Computed values

[DFT (PBE)] Z-phase NbCrN: bulk modulus B0 = 282 GPa
[DFT (PBE)] TaSCl (R3m): ΔEf = -1.15 eV/atom
[hybrid DFT (HSE06)] GaNaH4 (I-4): computed E_gap = 5.93 eV
[r²SCAN+rVV10] Mn3NiS4 (Fmm2): mass per unit volume = 3.68 g/cm³, ΔE vs. competing phases = 51 meV per atom, E_coh = 4.35 eV/atom
[r²SCAN+U] CrNiF6 (P-31c): largest site-resolved magnetic moment = 1.77 Bohr magnetons, magnetisation μ0M = 0.00 T, energetic preference for ferromagnetism over the lowest-lying alternative ordering = -11.6 meV per magnetic atom
[DFT (PBE)] Al2Sc (P63/mmc): ΔEf = -0.48 eV/atom [expt.: Al2Sc (Fd-3m): formation enthalpy -141.6 kJ/mol (reaction calorimetry)]
[DFT (r2SCAN)] Mg6ScGd (Fm-3m): shear modulus = 23.5 GPa, Young's modulus E = 59.4 GPa
[DFT (r2SCAN)] TaMn2B4 (Immm): largest site-resolved magnetic moment = 2.35 Bohr magnetons, magnetisation μ0M = 0.88 T, absolute DOS spin polarization at EF = 20 %, energetic preference for ferromagnetism over the lowest-lying alternative ordering = 61 meV per magnetic atom